Computed values

[PBEsol on r²SCAN geometries] cubic NiAl (nickel monoaluminide) (#221), vacancy-mediated migration of Cu, replacing aluminum, with an aluminum-site vacancy as its partner (remark: the same calculation in r2SCAN missed its lab check): activation energy of diffusion at a fixed vacancy concentration = 2.38 eV
[optB86b-vdW on r²SCAN geometries] cubic HfN (hafnium nitride) (#225), vacancy-mediated migration of Al, replacing hafnium, with a hafnium-site vacancy as its partner (remark: the same calculation in r2SCAN missed its lab check): activation energy of diffusion at a fixed vacancy concentration = 4.09 eV
[RPBE on r²SCAN geometries] RuAl (Pm-3m), Mn migration by the vacancy mechanism, on Ru's site, paired with a vacancy of Ru (remark: the same calculation in r2SCAN missed its lab check; an upper bound): activation energy of diffusion at a fixed vacancy concentration = 2.06 eV
[optB86b-vdW on r²SCAN geometries] tetragonal WSi2 (tungsten disilicide) (#139), vacancy-mediated migration of Mg, replacing silicon, with a silicon-site vacancy as its partner (remark: the same calculation in r2SCAN missed its lab check; may not be converged with the cell's size): activation energy of diffusion at a fixed vacancy concentration = 0.82 eV
[r²SCAN] cubic ZrN (zirconium nitride) (#225), vacancy-mediated migration of Ru, replacing nitrogen, with a nitrogen-site vacancy as its partner (remark: this method missed its lab check): activation energy of diffusion at a fixed vacancy concentration = 3.10 eV
[r²SCAN] tetragonal TiAl3 (titanium trialuminide) (#139), vacancy-mediated migration of Ge, replacing aluminum, with an aluminum-site vacancy as its partner (remark: this method missed its lab check; an upper bound): activation energy of diffusion at a fixed vacancy concentration = 0.96 eV
[r²SCAN] CuAl2 (I4/mcm), Fe migration by the vacancy mechanism, on Al's site, paired with a vacancy of Al (remark: this method missed its lab check; an upper bound; a lower path may be missing): activation energy of diffusion at a fixed vacancy concentration = 0.88 eV
[optB86b-vdW on r²SCAN geometries] Ta2C (P-3m1), W migration by the vacancy mechanism, on Ta's site, paired with a vacancy of Ta (remark: the same calculation in r2SCAN missed its lab check): activation energy of diffusion at a fixed vacancy concentration = 3.56 eV
[r²SCAN] hexagonal TaSi2 (tantalum disilicide) (#180), vacancy-mediated migration of Mn, replacing tantalum, with a tantalum-site vacancy as its partner (remark: this method missed its lab check; an upper bound; a lower path may be missing): activation energy of diffusion at a fixed vacancy concentration = 5.64 eV
[PBEsol on r²SCAN geometries] cubic TiN (titanium nitride) (#225), vacancy-mediated migration of Co, replacing titanium, with a titanium-site vacancy as its partner (remark: the same calculation in r2SCAN missed its lab check): activation energy of diffusion at a fixed vacancy concentration = 3.07 eV